{"formula": "SrBi2O6", "sg": "P-31m", "case": "Ru substituting for Bi, 12.5% Ru", "xc": "PBEsol", "total spin moment per cell [μ_B]": 3, "largest on-site spin moment [μ_B]": 1.409}